DFT (r2SCAN) predicts that YRhGe (space group Pnma) has a mean Bader basin volume (Y) of 15.0 Å³, a mean Bader basin volume (Rh) of 21.7 Å³ and a mean Bader basin volume (Ge) of 19.5 Å³.